rutile TiO2 with 2 Ti replaced by Sc and 1 oxygen vacancy in a supercell of 8 formula units, energetically preferred among sampled configurations, (110) thin film coherent with MoO2, Cm structure; DD-PBE0 on r2SCAN+rVV10 geometries (remark: not checked against measurements; for one orientation of the dopants); computed energy gap 4.32 eV
anatase-type TiO2 containing 1 oxygen vacancy and 1 Ti-site Ca for every 8 formula units, stress-free Cm structure, most stable atomic arrangement found; DD-PBE0 on r2SCAN+rVV10 geometries (remark: not checked against measurements; the anatase cell is probably only metastable); computed energy gap 4.02 eV
2L WSe2 (3R, AbA/BcB), under +4% biaxial strain, stacking listed bottom to top, anions in uppercase; rev-vdW-DF2 with spin-orbit coupling (remark: not checked against measurements); computed energy gap 0.62 eV
rutile TiO2 with 2 Ti replaced by Al and 2 interstitial lithium in a supercell of 8 formula units, energetically preferred among sampled configurations, mechanically free, C2 structure; DD-PBE0 on r2SCAN+rVV10 geometries (remark: not checked against measurements); computed energy gap 3.97 eV